First-principles data

* L12 Ir3Zr(111) slab: DFT-r2SCAN E_surf 2.59 J m⁻²
* monoclinic In4Li2Nd3 (space group No. 12): DFT-r2SCAN calculated density 6.44 g/cm³, energy relative to the most stable decomposition products -4 meV per atom, electronic density of states at the Fermi level N(EF) 0.41 per eV per atom
* monoclinic C2Nb2Ti (space group No. 15): DFT-r2SCAN modulus of rigidity (G) 100 GPa, E 258 GPa
* CaCu5-type Ni5Y: DFT-r2SCAN maximum local moment m_max 0.51 μ_B, saturation magnetisation μ_0M_s 0.28 T, magnitude of the spin polarization at the Fermi level 52 %, ferromagnetic stabilization energy relative to the lowest competing magnetic order 25 meV per magnetic atom
* monoclinic ScSrTe4Y (space group No. 10): AFQMC on the volume (with the RPA's size correction and r2SCAN's curve) bulk modulus K calculated with AFQMC 35.1 GPa, V0 (AFQMC) 34.12 Å3/atom
* monoclinic Nb2O6Sc (space group No. 14): DFT-r2SCAN V/N 11.9 Å3/atom
* tetragonal Mo2FeB2 (molybdenum iron boride) (space group No. 127), j: 0.5, double counting: fixed, bands: pbesol, kelvin: 600: PBEsol+DMFT at 600 K with J = 0.5 eV and a fixed double counting, paramagnetic band gap of the paramagnetic state from DMFT 0.0 eV, m*/m_band (DMFT) 2.47, linear specific-heat coefficient γ (DMFT, per f.u.) 41.9 mJ/(mol K²), largest long-time local moment (z component, paramagnetic DMFT) 1.09 μ_B, largest unscreened (instantaneous) local moment along one axis within DMFT 1.90 μ_B
* L10 CoPt (space group No. 123): DFT-r2SCAN modulus of rigidity (G) 98 GPa, E 258 GPa [measured: CoPt (phase not stated): Young's modulus = 196.13 GPa (tempered after quenching, partly ordered)]
* NaScSe2 (space group R-3m): DFT-HSE06 calculated minimum vertical gap between the valence and conduction bands 3.05 eV
* monoclinic BaSe4SiSr (space group No. 11): r2SCAN+rVV10 magnetic moment per atom 0.00 μB per atom
* tetragonal AgAlMg2S4 (space group No. 121): DFT-r2SCAN modulus of rigidity (G) 21 GPa, E 58 GPa
* MnSnF4 (space group Cmc21), (010) surface: r2SCAN+U ionization potential (IP) 6.65 eV
* SrMgH4 (space group Cmc21), (010) surface: DFT-r2SCAN ionization potential (IP) 5.15 eV
* orthorhombic GaTi3Zn2 (space group No. 65): r2SCAN+rVV10 magnetic moment per atom 0.00 μB per atom
* SrCu3Mn4O12 (space group Im-3): DFT-HSE06 enthalpy of formation -1.51 eV per atom
* rhombohedral Au3K3Sb2 (space group No. 166): r2SCAN+rVV10 bulk modulus B0 25 GPa
* hexagonal GeMn2 (space group No. 194): DFT-r2SCAN bulk modulus B0 87 GPa
* Al4C2SeS (space group Pc): DFT-r2SCAN calculated density 3.18 g/cm³, atomisation energy per atom 5.04 eV per atom
* defect chalcopyrite CdGa2S4 (space group I-4): r2SCAN+U enthalpy of formation -0.85 eV per atom
* NiSO4 (space group Cmcm), double counting: following, bands: r2scan, kelvin: 600: r2SCAN+DMFT at 600 K proportion of the DMFT states at the poorer bandgap edge belonging to one kind of magnetic ion 65 %
* tetragonal CoFe8 (space group No. 139): DFT-r2SCAN enthalpy of formation -0.06 eV per atom
* monoclinic Bi3LaS6 (space group No. 11): DFT-HSE06 calculated bandgap energy 2.01 eV
* monoclinic Cu4Se4Zr (space group No. 10): DFT-r2SCAN enthalpy of formation -0.59 eV per atom
* tetragonal Y2O2Te (yttrium oxytelluride) (space group No. 139): DFT-HSE06 calculated minimum vertical gap between the valence and conduction bands 3.06 eV